ZB GaAs, pair made of a nitrogen-for-arsenic substitution and a missing gallium atom, charge -1, spin 1, about Cs symmetry, nucleus: As with 4 Ga at 2.45 to 2.47 Å, 4.06 Å from the atom with the most spin, mean of 2 alike by DD-PBE0 on HSE06 geometries => arsenic-75 quadrupolar coupling constant C<sub>Q</sub> 8.94 MHz, local spin population from Voronoi analysis 0.041 electrons